Relaxed structures from a DFT study of an O vacancy near the interface of SiO2 on 4H-SiC(1-100)

They can include metastable forms and reference structures, such as a clean host or a free molecule. Learned potentials proposed many of the starting structures, and made any amorphous part.

A periodic cell (C80H4O68Si112, charge -1, net moment 1 μB), relaxed in r2SCAN:
264
Lattice="12.3112 0 0 0 10.0772 0 -0.1149 0.7693 25.09" pbc="T T T"
Si 7.63 5.162 0.189
Si 4.529 5.266 0.173
C 7.767 7.064 0.203
C 1.492 7.176 0.239
C 4.608 7.182 0.157
H 3.034 10.022 0.178
Si 1.478 5.285 0.321
Si 10.749 5.132 0.352
C 10.747 7.027 0.376
C 6.077 4.566 1.042
Si 6.096 2.684 1.142
Si 3.026 2.774 1.122
C 9.155 4.532 1.128
Si 3.058 7.753 1.138
Si 6.169 7.763 1.06
Si 12.292 2.642 1.167
Si 9.186 2.689 1.235
C 12.3 4.526 1.175
C 3.036 4.666 1.18
Si 9.217 7.749 1.204
Si 12.284 7.751 1.194
C 3.044 9.622 1.202
C 6.168 9.646 1.164
C 9.194 9.644 1.183
C 12.234 9.629 1.197
Si 4.592 0.195 2.03
C 1.527 2.078 2.035
C 4.549 2.093 2.005
Si 1.499 0.185 2.05
Si 7.666 0.181 2.098
Si 10.723 0.177 2.106
C 7.632 2.078 2.075
C 10.742 2.071 2.08
Si 3.045 5.241 2.948
Si 6.118 5.21 2.87
Si 9.178 5.203 2.916
C 3.057 7.128 2.921
C 6.154 7.108 2.854
C 12.29 7.091 2.947
Si 12.287 5.192 2.952
C 9.214 7.098 2.951
Si 1.511 2.699 3.829
Si 4.568 2.7 3.804
Si 7.649 2.699 3.843
Si 10.739 2.693 3.845
C 1.513 4.586 3.841
C 4.588 4.591 3.804
C 7.644 4.584 3.8
C 10.729 4.581 3.82
Si 1.516 7.735 3.832
Si 4.607 7.742 3.787
Si 7.668 7.724 3.816
Si 10.753 7.721 3.844
C 1.5 9.623 3.827
C 4.595 9.63 3.808
C 7.67 9.612 3.851
C 10.737 9.609 3.86
Si 3.047 0.174 4.706
Si 6.124 0.175 4.714
Si 9.204 0.171 4.743
Si 12.28 0.172 4.732
C 3.042 2.068 4.705
C 6.106 2.068 4.695
C 9.197 2.066 4.724
C 12.277 2.069 4.717
Si 1.506 5.204 5.62
Si 4.589 5.215 5.588
Si 7.659 5.205 5.588
Si 10.738 5.212 5.606
C 1.514 7.103 5.614
C 4.6 7.11 5.574
C 7.673 7.102 5.593
C 10.75 7.102 5.615
Si 3.032 2.694 6.477
Si 6.121 2.694 6.464
Si 9.2 2.693 6.498
Si 12.275 2.694 6.492
C 3.054 4.582 6.497
C 6.119 4.579 6.468
C 9.204 4.58 6.485
C 12.268 4.581 6.504
Si -0.029 7.727 6.513
Si 3.061 7.728 6.49
Si 6.136 7.732 6.475
Si 9.213 7.729 6.5
C -0.03 9.614 6.508
C 3.045 9.617 6.487
C 6.13 9.619 6.485
C 9.213 9.617 6.513
C 4.581 2.066 7.336
C 1.49 2.062 7.372
C 7.656 2.065 7.364
C 10.744 2.07 7.407
Si 1.503 10.246 7.388
Si 4.588 10.247 7.361
Si 7.668 10.25 7.377
Si 10.752 10.247 7.408
Si 6.119 5.213 8.233
C 6.15 7.103 8.246
Si 3.059 5.209 8.279
Si 9.213 5.212 8.261
Si 12.259 5.209 8.284
C -0.033 7.101 8.304
C 3.062 7.103 8.279
C 9.218 7.105 8.281
Si 1.481 2.676 9.141
Si 4.587 2.694 9.091
Si 7.658 2.693 9.13
C 7.655 4.582 9.101
Si 4.626 7.721 9.139
C 4.596 9.604 9.13
Si 10.748 2.691 9.198
C 1.491 4.567 9.151
C 4.608 4.58 9.173
C 10.724 4.581 9.211
Si 1.515 7.725 9.175
Si 7.679 7.734 9.155
Si 10.739 7.73 9.206
C 1.503 9.61 9.175
C 7.68 9.618 9.153
C 10.759 9.617 9.194
C 3.047 2.035 9.927
C 6.103 2.058 9.971
C 9.188 2.062 10.032
Si 3.062 10.216 10.02
Si 6.128 10.253 10.002
C -0.021 2.069 10.132
Si -0.022 10.231 10.115
Si 9.214 10.256 10.053
Si 7.646 5.221 10.845
Si 1.489 5.213 10.911
C 4.676 7.103 10.927
C 7.683 7.119 10.945
Si 4.648 5.207 10.98
Si 10.71 5.227 11.008
C 1.536 7.1 10.955
C 10.713 7.119 11.024
Si 3.033 2.693 11.62
Si 6.056 2.669 11.719
Si 9.203 2.669 11.8
C 9.117 4.542 11.78
C 3.034 4.581 11.754
Si 3.129 7.695 11.774
Si 6.178 7.792 11.837
C 3.078 9.564 11.809
C 6.137 9.666 11.775
C 9.219 9.677 11.843
Si -0.024 2.751 11.941
C 6.206 4.541 11.863
C -0.052 4.644 11.914
Si -0.016 7.647 11.93
Si 9.177 7.799 11.878
C -0.016 9.567 11.939
C 4.506 2.089 12.614
C 7.595 2.106 12.639
C 1.601 2.046 12.659
C 10.729 2.068 12.73
Si 1.568 10.214 12.702
Si 4.593 10.273 12.668
Si 7.648 10.32 12.675
Si 10.757 10.269 12.791
O 8.699 4.935 13.156
O 3.345 6.945 13.237
Si 2.983 5.366 13.44
Si 7.152 4.44 13.516
Si 0.065 5.725 13.489
O 6.4 7.493 13.473
O 8.993 7.553 13.521
H 10.656 2.453 13.758
O 7.307 2.83 13.896
O 2.098 2.543 13.962
Si 3.742 2.791 14.133
O 1.526 5.411 14.134
H 4.636 9.817 14.075
O 1.738 9.736 14.247
O 7.622 9.721 14.198
Si 7.674 8.092 14.338
O 3.951 4.422 14.355
O 10.787 9.784 14.364
O 6.62 5.124 14.848
O 11.393 5.395 14.765
O 4.189 2.103 15.505
Si 1.764 9.028 15.689
O 2.795 7.768 15.76
O 7.688 7.828 15.938
Si 11.185 9.457 15.896
O 0.23 8.55 15.97
O 11.095 3.233 16.332
Si 11.382 4.838 16.291
Si 6.121 5.183 16.375
O 5.096 6.442 16.469
O 11.544 0.727 16.694
O 9.973 8.755 16.675
Si 4.001 7.557 16.838
O 2.272 10.123 16.785
Si 4.206 2.877 16.925
O 5.509 3.807 16.974
O 2.988 3.929 17.09
O 0.498 5.047 17.08
O 10.162 5.522 17.094
O 4.628 9.063 17.101
O 7.458 5.295 17.226
Si 8.509 8.385 17.256
Si 11.712 2.148 17.373
O 0.944 2.528 17.669
Si 3.593 10.183 17.739
Si 1.552 4.027 17.801
O 4.166 1.613 17.95
Si 8.82 5.569 17.999
O 7.747 9.658 17.969
O 3.263 7.131 18.223
O 8.674 7.171 18.357
O 11.022 2.208 18.834
O 8.895 4.39 19.128
O 3.202 9.621 19.211
O 1.821 4.423 19.344
Si 8.002 10.227 19.503
Si 3.34 8.037 19.567
O 9.575 9.813 19.614
O 7.877 1.813 19.77
O 4.822 7.789 20.151
Si 8.563 3.275 20.294
O 11.698 8.182 20.326
Si 11.289 2.193 20.44
O 2.084 7.624 20.468
O 7.007 9.341 20.485
Si 10.678 9.401 20.722
Si 1.21 4.375 20.842
O 0.214 3.106 20.923
O 11.553 0.676 20.957
O 9.922 2.807 21.043
O 0.377 5.76 21.05
Si 0.606 7.366 21.065
Si 6.113 8.08 21.077
O 6.942 6.69 21.227
O 7.799 4.201 21.42
O 2.424 4.161 21.927
O 9.708 9.005 21.945
Si 7.814 5.667 22.156
O 9.253 6.453 22.324
O 5.489 8.336 22.538
O 0.61 7.915 22.568
Si 9.391 7.911 23.066
O 2.934 8.958 23.115
Si 2.731 4.511 23.486
Si 4.47 8.921 23.627
O 4.085 5.42 23.741
O 7.326 5.476 23.7
Si 1.403 8.79 23.655
O 0.765 10.305 23.685
O 4.963 10.488 23.741
O 7.644 0.892 23.861
O 10.491 0.866 23.889
O 1.447 5.424 23.9
O 8.009 8.247 23.895
H 10.688 5.499 24.026
O 10.664 8.127 24.049
Si 11.978 1.031 24.574
Si 6.17 1.108 24.564
Si 9.068 1.197 24.61
O 2.848 3.26 24.556
O 5.959 2.718 24.749
O -0.097 2.649 24.771
O 9.075 2.819 24.82

A periodic cell (C80H4O68Si112), relaxed in r2SCAN:
264
Lattice="12.3112 0 0 0 10.0772 0 -0.1149 0.7693 25.09" pbc="T T T"
Si 7.63 5.161 0.178
Si 4.53 5.269 0.166
C 7.767 7.066 0.198
C 1.491 7.175 0.234
C 4.607 7.183 0.153
H 3.036 10.02 0.174
Si 10.751 5.136 0.346
Si 1.48 5.284 0.308
C 10.746 7.028 0.371
C 6.08 4.569 1.043
Si 6.099 2.684 1.135
Si 3.028 2.774 1.113
C 9.156 4.533 1.126
Si 3.057 7.753 1.129
Si 6.166 7.764 1.051
Si 12.297 2.642 1.159
Si 9.187 2.688 1.226
C 12.302 4.528 1.171
C 3.036 4.667 1.178
Si 9.217 7.75 1.197
Si 12.284 7.751 1.184
C 3.045 9.62 1.198
C 6.17 9.647 1.159
C 9.195 9.645 1.179
C 12.236 9.63 1.192
Si 1.5 0.184 2.042
Si 4.595 0.194 2.021
C 1.531 2.077 2.028
C 4.552 2.093 2
Si 7.667 0.18 2.09
Si 10.726 0.176 2.097
C 7.635 2.077 2.067
C 10.745 2.071 2.073
Si 3.047 5.239 2.943
Si 6.113 5.207 2.87
Si 9.183 5.201 2.914
Si 12.284 5.19 2.947
C 3.054 7.127 2.917
C 6.151 7.106 2.851
C 9.211 7.098 2.947
C 12.288 7.091 2.944
Si 1.515 2.694 3.815
Si 4.571 2.698 3.796
Si 7.652 2.694 3.829
Si 10.743 2.691 3.836
C 1.513 4.584 3.839
C 4.587 4.588 3.801
C 7.646 4.582 3.798
C 10.729 4.579 3.815
Si 1.514 7.734 3.826
Si 4.604 7.741 3.782
Si 7.667 7.724 3.812
Si 10.75 7.72 3.839
C 1.501 9.623 3.823
C 4.596 9.629 3.804
C 7.67 9.612 3.847
C 10.737 9.608 3.855
Si 3.048 0.171 4.701
Si 6.124 0.174 4.708
Si 9.205 0.168 4.737
Si 12.281 0.17 4.726
C 3.045 2.067 4.7
C 6.112 2.068 4.69
C 9.2 2.066 4.719
C 12.283 2.068 4.712
Si 1.505 5.211 5.615
Si 4.588 5.213 5.58
Si 7.658 5.212 5.583
Si 10.736 5.21 5.597
C 1.51 7.106 5.61
C 4.597 7.11 5.572
C 7.669 7.104 5.59
C 10.747 7.101 5.613
Si 3.04 2.689 6.474
Si 6.122 2.689 6.46
Si 9.207 2.689 6.495
Si 12.275 2.689 6.488
C 3.051 4.58 6.493
C 6.118 4.577 6.463
C 9.201 4.579 6.48
C 12.267 4.579 6.497
Si 3.056 7.726 6.487
Si 6.133 7.73 6.472
Si 9.209 7.727 6.497
Si 12.28 7.725 6.511
C 3.044 9.615 6.483
C 6.129 9.618 6.481
C 9.212 9.615 6.509
C 12.279 9.612 6.503
C 4.586 2.063 7.33
C 1.494 2.06 7.364
C 7.66 2.064 7.357
C 10.748 2.067 7.401
Si 1.503 10.243 7.385
Si 4.587 10.245 7.357
Si 7.668 10.247 7.375
Si 10.751 10.245 7.406
Si 6.119 5.209 8.232
C 6.144 7.101 8.242
Si 3.051 5.205 8.28
Si 9.204 5.209 8.261
Si 12.259 5.205 8.284
C -0.038 7.098 8.301
C 3.057 7.1 8.276
C 9.214 7.103 8.278
Si 1.481 2.673 9.137
Si 4.589 2.689 9.085
Si 7.659 2.691 9.127
C 1.487 4.564 9.147
C 7.651 4.578 9.097
Si 4.622 7.717 9.14
C 4.593 9.601 9.125
C 7.675 9.616 9.148
Si 10.75 2.687 9.193
C 4.605 4.578 9.167
C 10.721 4.58 9.204
Si 1.509 7.722 9.174
Si 7.674 7.731 9.154
Si 10.735 7.726 9.208
C 1.499 9.608 9.17
C 10.755 9.613 9.19
C 3.05 2.033 9.923
C 6.104 2.055 9.966
C 9.191 2.059 10.027
Si 3.058 10.213 10.017
Si 6.124 10.248 10
C -0.02 2.066 10.127
Si -0.026 10.226 10.115
Si 9.211 10.254 10.051
Si 7.642 5.217 10.845
Si 1.486 5.21 10.911
C 4.671 7.102 10.924
C 7.678 7.116 10.941
Si 4.645 5.208 10.979
Si 10.706 5.227 11.006
C 1.532 7.097 10.952
C 10.707 7.118 11.022
Si 3.031 2.688 11.621
Si 6.059 2.663 11.72
C 3.033 4.576 11.749
Si 9.203 2.664 11.8
C 9.114 4.537 11.773
Si 3.125 7.693 11.774
Si 6.174 7.79 11.837
C 3.072 9.562 11.803
C 6.132 9.664 11.769
C 9.214 9.675 11.839
Si -0.024 2.748 11.943
C 6.201 4.536 11.857
C 12.255 4.641 11.908
Si -0.022 7.644 11.932
Si 9.171 7.796 11.879
C -0.021 9.565 11.933
C 4.507 2.086 12.609
C 7.596 2.103 12.636
C 1.601 2.043 12.659
C 10.728 2.065 12.727
Si 1.564 10.209 12.704
Si 4.588 10.27 12.666
Si 7.644 10.317 12.675
Si 10.754 10.265 12.794
O 8.694 4.934 13.145
O 3.343 6.942 13.232
Si 2.982 5.363 13.44
Si 7.149 4.438 13.518
Si 0.057 5.721 13.492
O 6.394 7.489 13.468
O 8.983 7.549 13.517
H 10.655 2.451 13.755
O 7.307 2.827 13.89
O 2.1 2.541 13.957
Si 3.745 2.788 14.136
O 1.522 5.406 14.123
H 4.627 9.811 14.07
O 1.734 9.722 14.241
O 7.614 9.715 14.193
O 3.953 4.419 14.346
Si 7.667 8.087 14.341
O 10.782 9.773 14.358
O 6.616 5.123 14.844
O 11.386 5.392 14.762
O 4.196 2.099 15.501
Si 1.761 9.02 15.691
O 2.792 7.76 15.758
O 7.682 7.824 15.937
Si 11.18 9.452 15.897
O 0.225 8.545 15.965
O 11.091 3.233 16.328
Si 11.38 4.837 16.293
Si 6.121 5.18 16.377
O 5.095 6.438 16.466
O 11.538 0.728 16.682
O 9.966 8.75 16.67
Si 3.999 7.55 16.838
O 2.27 10.119 16.78
Si 4.208 2.871 16.926
O 5.511 3.802 16.971
O 2.988 3.922 17.08
O 0.502 5.045 17.069
O 10.166 5.525 17.097
O 4.625 9.057 17.096
O 7.465 5.29 17.216
Si 8.504 8.382 17.258
Si 11.709 2.146 17.369
O 0.941 2.525 17.661
Si 3.591 10.178 17.736
Si 1.553 4.023 17.794
O 4.166 1.606 17.947
Si 8.821 5.567 17.999
O 7.742 9.657 17.966
O 3.264 7.124 18.223
O 8.668 7.168 18.357
O 11.02 2.203 18.829
O 8.894 4.389 19.129
O 3.2 9.615 19.207
O 1.822 4.42 19.336
Si 8 10.226 19.499
Si 3.338 8.032 19.566
O 9.572 9.808 19.609
O 7.877 1.81 19.77
O 4.818 7.785 20.156
Si 8.565 3.27 20.291
O 11.692 8.175 20.325
Si 11.29 2.188 20.435
O 2.082 7.621 20.468
O 7.007 9.338 20.483
Si 10.675 9.398 20.715
Si 1.21 4.37 20.832
O 0.216 3.099 20.918
O 11.552 0.67 20.953
O 9.924 2.803 21.041
O 0.378 5.753 21.049
Si 0.603 7.359 21.058
Si 6.114 8.078 21.073
O 6.945 6.689 21.228
O 7.803 4.196 21.423
O 2.427 4.156 21.92
O 9.705 9.006 21.942
Si 7.817 5.663 22.149
O 9.254 6.449 22.332
O 5.498 8.334 22.54
O 0.606 7.908 22.566
Si 9.391 7.912 23.059
O 2.934 8.953 23.111
Si 2.735 4.506 23.474
Si 1.402 8.787 23.642
Si 4.471 8.921 23.616
O 4.088 5.414 23.743
O 7.328 5.473 23.699
O 0.77 10.304 23.682
O 4.959 10.489 23.74
O 7.644 0.892 23.857
O 10.493 0.865 23.886
O 1.451 5.419 23.895
O 8.012 8.248 23.898
H 10.69 5.49 24.025
O 10.663 8.13 24.047
Si 11.982 1.031 24.563
Si 6.169 1.109 24.554
Si 9.069 1.198 24.599
O 2.852 3.258 24.552
O 5.959 2.719 24.744
O -0.095 2.65 24.766
O 9.079 2.82 24.813

A periodic cell (C80H4O68Si112, charge -1, net moment 1 μB), relaxed in r2SCAN:
264
Lattice="12.3112 0 0 0 10.0772 0 -0.1149 0.7693 25.09" pbc="T T T"
Si 7.633 5.153 0.172
Si 4.54 5.271 0.171
C 7.77 7.057 0.203
C 1.501 7.174 0.236
C 4.617 7.184 0.152
H 3.046 10.019 0.169
Si 10.759 5.133 0.347
Si 1.49 5.283 0.31
C 10.753 7.025 0.37
C 6.087 4.566 1.042
Si 6.106 2.682 1.13
Si 3.039 2.773 1.114
C 9.162 4.529 1.12
Si 3.067 7.753 1.131
Si 6.174 7.762 1.055
Si -0.006 2.641 1.153
Si 9.193 2.685 1.221
C 0 4.527 1.169
C 3.046 4.667 1.178
Si 9.223 7.746 1.199
Si 12.291 7.75 1.184
C 3.054 9.621 1.192
C 6.178 9.645 1.155
C 9.201 9.641 1.177
C 12.244 9.629 1.19
Si 1.51 0.184 2.039
Si 4.603 0.194 2.019
C 1.54 2.077 2.018
C 4.562 2.092 1.993
Si 7.673 0.179 2.089
Si 10.732 0.175 2.095
C 7.639 2.076 2.059
C 10.753 2.07 2.062
C 6.158 7.106 2.849
Si 3.055 5.24 2.946
Si 6.121 5.207 2.873
Si 9.188 5.2 2.915
Si 12.292 5.19 2.948
C 3.063 7.128 2.914
C 9.217 7.097 2.946
C 12.294 7.091 2.939
Si 1.525 2.696 3.807
Si 4.58 2.7 3.792
Si 7.654 2.694 3.824
Si 10.751 2.691 3.828
C 1.52 4.586 3.836
C 4.596 4.59 3.799
C 7.652 4.583 3.798
C 10.736 4.579 3.812
Si 1.522 7.736 3.825
Si 4.612 7.742 3.783
Si 7.672 7.724 3.815
Si 10.756 7.72 3.84
C 1.51 9.624 3.814
C 4.604 9.63 3.796
C 7.673 9.612 3.842
C 10.744 9.609 3.849
Si -0.021 0.172 4.72
Si 3.057 0.174 4.696
Si 6.129 0.177 4.71
Si 9.208 0.169 4.732
C -0.015 2.069 4.692
C 3.054 2.071 4.686
C 6.113 2.071 4.687
C 9.203 2.067 4.694
Si 1.512 5.215 5.618
Si 4.597 5.217 5.584
Si 7.664 5.213 5.592
Si 10.742 5.21 5.602
C 1.518 7.109 5.603
C 4.606 7.113 5.565
C 7.673 7.106 5.588
C 10.754 7.102 5.609
Si -0.022 2.691 6.471
Si 3.052 2.696 6.463
Si 6.119 2.693 6.467
Si 9.206 2.69 6.468
C 3.06 4.587 6.487
C 6.125 4.582 6.468
C 9.209 4.581 6.483
C 12.275 4.582 6.498
Si -0.023 7.727 6.509
Si 3.065 7.732 6.48
Si 6.138 7.735 6.477
Si 9.213 7.728 6.499
C -0.021 9.615 6.49
C 3.055 9.619 6.469
C 6.131 9.623 6.478
C 9.213 9.615 6.496
C 1.518 2.067 7.343
C 4.576 2.073 7.338
C 7.664 2.068 7.329
C 10.751 2.067 7.332
Si 1.519 10.248 7.372
Si 10.753 10.244 7.387
Si 4.588 10.256 7.363
Si 7.672 10.252 7.374
Si 6.129 5.213 8.25
C 6.146 7.108 8.241
Si 3.063 5.215 8.282
Si 9.212 5.211 8.282
Si 12.266 5.208 8.299
C -0.028 7.1 8.292
C 3.068 7.108 8.26
C 9.217 7.102 8.271
Si 1.508 2.686 9.118
Si 4.577 2.702 9.114
Si 7.67 2.688 9.106
Si 10.736 2.693 9.107
C 1.504 4.577 9.148
C 7.663 4.582 9.115
Si 4.623 7.735 9.142
C 1.519 9.612 9.149
C 4.59 9.622 9.126
C 7.678 9.619 9.14
C 4.607 4.591 9.171
C 10.731 4.587 9.229
Si 1.524 7.728 9.159
Si 7.678 7.736 9.157
Si 10.741 7.712 9.205
C 10.755 9.595 9.16
C -0.039 2.04 9.947
C 6.108 2.073 9.925
C 9.225 2.054 9.938
C 3.033 2.067 10.005
Si -0.024 10.23 10.044
Si 3.059 10.247 10.033
Si 6.133 10.271 10.005
Si 9.219 10.254 10.041
Si 1.503 5.21 10.928
Si 7.652 5.22 10.886
C 1.542 7.106 10.94
C 4.659 7.123 10.917
C 7.681 7.12 10.932
Si 4.66 5.221 10.987
C 10.729 7.094 11.031
Si 10.725 5.202 11.101
Si 6.177 2.647 11.701
Si 9.162 2.613 11.738
Si 12.233 2.639 11.689
Si 3.037 2.734 11.767
C 9.105 4.5 11.83
C 3.051 4.614 11.774
Si 3.12 7.738 11.778
Si 0.001 7.756 11.829
Si 6.167 7.812 11.817
C 3.058 9.624 11.822
C 9.239 9.63 11.819
C 6.126 9.666 11.758
C -0.004 4.524 11.883
C 6.207 4.551 11.869
Si 9.179 7.777 11.878
C -0.006 9.637 11.863
C 7.665 2.021 12.461
C 10.728 2.036 12.593
C 1.452 2.127 12.631
C 4.575 2.111 12.581
Si 7.67 10.351 12.637
Si 1.537 10.29 12.719
Si 4.614 10.303 12.671
Si 10.749 10.262 12.746
O 8.664 4.701 13.238
O 3.336 7.003 13.237
Si 3.059 5.41 13.448
O 6.348 7.507 13.439
O 8.953 7.465 13.5
H 10.694 2.473 13.598
Si 7.061 4.407 13.619
Si 0.42 4.414 13.712
O 1.11 2.885 13.872
O 7.644 9.673 14.145
H 4.638 9.842 14.075
Si 4.74 2.979 14.167
O 1.607 5.412 14.169
O 4.147 4.538 14.269
Si 7.64 8.052 14.313
O 1.694 9.798 14.253
O 10.825 9.829 14.338
O 6.324 3.152 14.432
O 11.521 4.706 14.754
O 6.854 5.422 14.897
O 3.993 2.217 15.379
O 2.802 7.807 15.719
Si 1.729 9.024 15.661
O 7.639 7.831 15.929
O 0.217 8.471 15.892
Si 11.185 9.392 15.854
Si 11.228 4.558 16.34
Si 6.105 5.283 16.337
O 5.099 6.558 16.433
O 10.874 3.001 16.584
O 9.959 8.668 16.578
O 11.557 0.553 16.813
Si 4.04 2.977 16.813
O 5.329 3.935 16.832
Si 3.998 7.648 16.807
O 2.185 10.102 16.797
O 9.957 5.404 16.852
O 2.81 4.005 17.024
O 4.593 9.168 17.068
O 0.263 4.913 17.213
Si 8.514 8.346 17.213
O 7.286 5.264 17.419
Si 11.686 1.963 17.51
O 0.913 2.429 17.687
Si 3.526 10.256 17.705
Si 1.431 3.959 17.833
O 4.033 1.715 17.85
Si 8.762 5.518 17.953
O 7.8 9.629 17.966
O 3.265 7.221 18.199
O 8.723 7.126 18.306
O 11.089 2.043 18.999
O 8.981 4.358 19.101
O 3.21 9.702 19.206
O 1.767 4.327 19.369
Si 3.344 8.113 19.548
Si 8.043 10.216 19.488
O 9.616 9.81 19.631
O 7.92 1.804 19.75
O 4.818 7.846 20.15
Si 8.595 3.267 20.276
O 11.7 8.176 20.354
O 2.09 7.676 20.452
O 7.034 9.346 20.477
Si 11.297 2.148 20.593
Si 10.678 9.383 20.767
Si 1.206 4.349 20.881
O 9.913 2.805 21.108
O 0.202 3.093 21.071
O 0.416 5.762 21.06
Si 0.63 7.37 21.063
Si 6.123 8.099 21.063
O 11.536 10.715 21.139
O 6.941 6.7 21.221
O 7.795 4.209 21.373
O 2.456 4.155 21.93
O 9.661 8.974 21.945
Si 7.806 5.658 22.134
O 9.25 6.425 22.336
O 5.513 8.346 22.536
O 0.63 7.903 22.576
Si 9.38 7.885 23.068
O 2.948 8.956 23.112
Si 2.755 4.507 23.482
Si 4.485 8.923 23.617
O 4.105 5.418 23.745
O 7.319 5.465 23.688
Si 1.419 8.788 23.65
O 0.787 10.303 23.69
O 4.966 10.493 23.738
O 7.653 0.887 23.854
O 10.501 0.858 23.891
O 1.466 5.416 23.897
O 8.005 8.234 23.903
H 10.702 5.488 24.026
O 10.66 8.117 24.041
Si 11.991 1.029 24.565
Si 6.178 1.108 24.553
Si 9.076 1.192 24.6
O 2.87 3.256 24.552
O 5.969 2.719 24.737
O -0.086 2.649 24.758
O 9.084 2.815 24.807
